Simulation summary

Calculations on ordered Sc2Se0.5S0.5Te2 (Pm, #6) with PET-OMAD-S+D3(BJ) (machine-learned potential) (remark: without LO-TO splitting) yield a highest optical phonon frequency at Γ of 305 1/cm.

With PBEsol+DMFT, we obtain for NaFeP (P4/nmm) a calculated band-gap energy of 0.00 eV.

Calculations on La$_2$NiCu (Amm2, orthorhombic) with LAK (remark: doubtful: it includes the strain energy of another functional's geometry) yield a total energy with respect to the P21/m structure of 6.21 meV/atom.

With DFT-r2SCAN, we obtain for CaLaZn (I4mm) a heat of formation of -0.19 eV atom⁻¹.

Calculations on TaVO$_4$ (Pmn2$_1$, orthorhombic) with SCAN yield a magnetization M of 0.33 μB/atom.

Calculations on Mn$_4$CuC$_2$As (P$\bar{6}$m2, hexagonal) (constrained to the Mn$_4$AuC$_2$As lattice) with PET-OMat-S (machine-learned potential) yield a Hill shear modulus of 42.75 GPa, a VRH Young's modulus of 115.0 GPa, a second-order elastic constant C$_{11}$ of 224.1 GPa, a second-order elastic constant C$_{12}$ of 108.3 GPa, a second-order elastic constant C$_{13}$ of 85.52 GPa and a second-order elastic constant C$_{33}$ of 146.8 GPa.

With MACE-MPA-0 (machine-learned potential), we obtain for MgPt$_8$ (I4/mmm, tetragonal) a bulk modulus B$_0$ of 221 GPa.

Calculations on Co2AgSb4 (R-3m) with LAK (remark: doubtful: it includes the strain energy of another functional's geometry) yield a heat of formation of 0.23 eV atom⁻¹.

Calculations on Ba2OHI (C2/m) with DFT-r2SCAN yield an atomic volume of 28.8 Å3/atom.

With MACE-MPA-0 (machine-learned potential), we obtain for Ni2CuIn4 (R-3m) (remark: without LO-TO splitting) a highest optical phonon frequency at Γ of 203 1/cm.

With WC, we obtain for Cs$_2$PdTe$_2$ (Immm, orthorhombic) a conduction-band effective mass of 0.59 m0.

Calculations on InGaAl4Sb4As2 (Cm, #8) with revM11 yield a calculated direct band gap of 5.170 eV.

With DFT-PBEsol, we obtain for YScIn$_2$N$_4$ (I$\bar{4}$m2, tetragonal) (constrained to the YScGa$_2$N$_4$ lattice) a conduction-band effective mass of 0.53 m0.

Calculations on Pb$_5$S$_2$SeTe$_2$ (I4mm, tetragonal) (biaxial ε$_∥$ = +2%, (110) plane) with AK13 yield a directional harmonic mean hole mass ⟨1/m$_h$*⟩⁻¹ of 0.331 m0.

With MACE-MPA-0 (machine-learned potential), we obtain for Ti$_3$CrCN (Amm2, orthorhombic) (remark: without LO-TO splitting) a highest optical phonon frequency at Γ of 563 1/cm.

With HSEsol, we obtain for ZnRhSi$_2$ (Pmmn, orthorhombic) a density of electronic states g(E) within roughly 0.2 eV on either side of the Fermi level of 0.241 states/eV per atom.

Calculations on UCo$_2$Ni$_2$In (C222$_1$, orthorhombic) with r2SCAN+rVV10 yield a density of electronic states g(E) within roughly 0.4 eV on either side of the Fermi level of 0.955 states/eV per atom and a configurational energy (Imm2 ordering taken as zero) of -5.926 meV/atom.

With r2SCAN+rVV10, we obtain for Ti$_2$Se$_3$Te (P3m1, trigonal) a heat of formation of -1.06 eV atom⁻¹.

With DFT (LDA), we obtain for Ag$_2$CuAl$_4$ (R3m, rhombohedral) (biaxial ε$_∥$ = -3%, (0001) plane) (remark: doubtful) a strain energy per atom of 16.21 meV/atom.

Calculations on SnHg$_4$SeTe$_4$ (Imm2, orthorhombic) with DFT (LDA) (remark: doubtful: it includes the strain energy of another functional's geometry) yield a heat of formation of -0.08 eV atom⁻¹.

With DFT-PBEsol, we obtain for SrTaNO$_2$ (Pmc2$_1$, orthorhombic) (uniaxially strained by +2% along [010], zero transverse strain) a conduction-band effective mass of 0.56 m0.

With vdW-DF-cx, we obtain for 1T-PdS$_2$ (P$\bar{3}$m1, trigonal) a second-order elastic constant C$_{13}$ of 47.86 GPa, a second-order elastic constant C$_{33}$ of 78.50 GPa, a second-order elastic constant C$_{44}$ of 40.24 GPa and a Poisson's ratio (Voigt–Reuss–Hill average) of 0.274.

With DFT-PBEsol, we obtain for BaRu2Ge2 (Fddd) (at 3 GPa) a density of electronic states g(E) within roughly 0.2 eV on either side of the Fermi level of 0.278 states/eV per atom.

Calculations on SrCa$_2$Pd$_9$ (R$\bar{3}$m, rhombohedral) with DFT-PBEsol yield an atomic volume of 18.2 Å3/atom.